| Crystal | System | Functional | Intrinsic atomic orbital charge on Pb [e] | Intrinsic atomic orbital charge on the ethylenediaminetetraacetate ligand [e] |
|---|---|---|---|---|
| aqueous [Pb(C10H12N2O8)]²⁻ ion | roughly trigonal prismatic, singlet, ligand bound by 2 amine N and 4 carboxyl O; ligand, in any protonation state: ethylenediaminetetraacetate | ωB97M-V/SMD//B3LYP-D4 with no outer waters | 1.11 | -3.11 |